DFT results

Crystal; Space group; Functional; Volume [Å³/atom]
BeCdZn2Te4; R3m; DFT-r2SCAN; 28.7